{"formula": "monoclinic In3 O2 Ti9", "sg": "C2/m", "xc": "r2SCAN", "density [g/cm³]": 6.12, "energy above competing phases [meV/atom]": 38, "cohesive energy [eV/atom]": 4.90, "states at Fermi level [per eV per atom]": 0.45}
{"formula": "orthorhombic ZnGeN2", "sg": "Pna2_1", "xc": "r2SCAN", "density [g/cm³]": 6.07, "energy above competing phases [meV/atom]": -229, "cohesive energy [eV/atom]": 4.07}
{"formula": "monoclinic In5 Se7 Tl1", "sg": "P2_1/m", "xc": "r²SCAN+rVV10", "density [g/cm³]": 6.54, "energy above competing phases [meV/atom]": -11, "cohesive energy [eV/atom]": 3.33}
{"formula": "tetragonal Mg5 Rh3", "sg": "I4/mmm", "xc": "r²SCAN+rVV10", "density [g/cm³]": 5.67, "energy above competing phases [meV/atom]": 22, "cohesive energy [eV/atom]": 3.71, "states at Fermi level [per eV per atom]": 0.28}
{"formula": "monoclinic Hf3 N4 Sc2", "sg": "C2/m", "xc": "r2SCAN", "density [g/cm³]": 9.82, "energy above competing phases [meV/atom]": 77, "cohesive energy [eV/atom]": 7.00, "states at Fermi level [per eV per atom]": 0.33}
{"formula": "CdTi3N2", "sg": "P63/mmc", "xc": "r2SCAN", "density [g/cm³]": 6.19, "energy above competing phases [meV/atom]": 20, "cohesive energy [eV/atom]": 5.50, "states at Fermi level [per eV per atom]": 0.29}
{"formula": "rhombohedral O3 Si1 Sn1", "sg": "R-3", "xc": "r²SCAN+rVV10", "density [g/cm³]": 4.86, "energy above competing phases [meV/atom]": 50, "cohesive energy [eV/atom]": 5.73}
{"formula": "monoclinic Nb1 O4 Ru1", "sg": "C2/m", "case": "non-spin-polarized", "xc": "r2SCAN", "density [g/cm³]": 6.43, "cohesive energy [eV/atom]": 6.02, "states at Fermi level [per eV per atom]": 0.581}
{"formula": "trigonal Ba7 Ca1 O88 Ta32", "sg": "P312", "xc": "r2SCAN", "density [g/cm³]": 7.95, "energy above competing phases [meV/atom]": 11, "cohesive energy [eV/atom]": 7.26}
{"formula": "tetragonal Cu1 Ga1 Te4 Zn2", "sg": "I-42m", "xc": "r2SCAN", "density [g/cm³]": 5.75, "energy above competing phases [meV/atom]": 5, "cohesive energy [eV/atom]": 2.79}
{"formula": "tetragonal S1 Si1 Y2", "sg": "I4_1/amd", "xc": "r2SCAN", "density [g/cm³]": 4.24, "energy above competing phases [meV/atom]": 17, "cohesive energy [eV/atom]": 5.58, "states at Fermi level [per eV per atom]": 0.15}
{"formula": "tetragonal Sb1 Sc5 Te4", "sg": "I4/m", "xc": "r²SCAN+rVV10", "density [g/cm³]": 5.64, "energy above competing phases [meV/atom]": 54, "cohesive energy [eV/atom]": 4.64, "states at Fermi level [per eV per atom]": 0.68}
{"formula": "AgHg2BS4", "sg": "I-4", "xc": "r²SCAN+rVV10", "density [g/cm³]": 6.55, "energy above competing phases [meV/atom]": 43, "cohesive energy [eV/atom]": 3.17}
{"formula": "cubic Ca1 O4 Pd3", "sg": "Pm-3n", "xc": "r2SCAN", "density [g/cm³]": 7.35, "energy above competing phases [meV/atom]": -103, "cohesive energy [eV/atom]": 4.56, "states at Fermi level [per eV per atom]": 0.13}
{"formula": "trigonal La3 O18 Si6 W1", "sg": "P3", "xc": "r2SCAN", "density [g/cm³]": 4.54, "energy above competing phases [meV/atom]": 137, "cohesive energy [eV/atom]": 6.60}
{"formula": "cubic C4 Hf3 Ti1", "sg": "Pm-3m", "xc": "r2SCAN", "density [g/cm³]": 10.94, "energy above competing phases [meV/atom]": 49, "cohesive energy [eV/atom]": 7.82, "states at Fermi level [per eV per atom]": 0.12}
{"formula": "Ag3PS4", "sg": "Pmn21", "xc": "r2SCAN", "density [g/cm³]": 4.66, "energy above competing phases [meV/atom]": -21, "cohesive energy [eV/atom]": 3.24}
{"formula": "monoclinic O47 W17", "sg": "P2/m", "xc": "r²SCAN+U", "density [g/cm³]": 7.42, "energy above competing phases [meV/atom]": -10, "states at Fermi level [per eV per atom]": 0.06}
{"formula": "ScOsP", "sg": "R3", "xc": "r2SCAN", "density [g/cm³]": 9.89, "energy above competing phases [meV/atom]": 33, "cohesive energy [eV/atom]": 6.27, "states at Fermi level [per eV per atom]": 0.12}
{"formula": "monoclinic S2 Se1 Sn1 Tl2", "sg": "C2/m", "xc": "r2SCAN", "density [g/cm³]": 6.34, "energy above competing phases [meV/atom]": 16, "cohesive energy [eV/atom]": 3.12}
{"formula": "orthorhombic Au3 Zr1", "sg": "Pmmn", "xc": "r2SCAN", "density [g/cm³]": 15.51, "energy above competing phases [meV/atom]": -19, "cohesive energy [eV/atom]": 4.54, "states at Fermi level [per eV per atom]": 0.49}
{"formula": "Y36Ir12O11", "sg": "P2/m", "case": "no spin", "xc": "r2SCAN", "density [g/cm³]": 7.70, "cohesive energy [eV/atom]": 6.10, "states at Fermi level [per eV per atom]": 0.632}
{"formula": "orthorhombic As6 Ca5 Sn2", "sg": "Pbam", "xc": "r²SCAN+rVV10", "density [g/cm³]": 4.46, "energy above competing phases [meV/atom]": -17, "cohesive energy [eV/atom]": 3.85}
{"formula": "orthorhombic Mn8 Si1", "sg": "Fmm2", "xc": "r2SCAN", "density [g/cm³]": 6.39, "energy above competing phases [meV/atom]": 52, "cohesive energy [eV/atom]": 3.46, "states at Fermi level [per eV per atom]": 0.65}